Calculated properties

alpha-quartz SiO2, C_O–Sn_Si pair, charge +1, spin 1/2, about C1 symmetry, nucleus: O with 1 C at 1.36 Å and 1 Si at 1.68 Å, 1.36 Å from the atom with the most spin
functional: DD-PBE0 on HSE06 geometries
remark: this charge is never the stable one
isotropic ¹⁷O hyperfine coupling a: -11.2 MHz
axial ¹⁷O hyperfine coupling b (A∥ = a + 2b): -18.4 MHz
quadrupole coupling eQVzz/h of ¹⁷O: -10.1 MHz
net spin on the atom (in its Voronoi cell): 0.095 electrons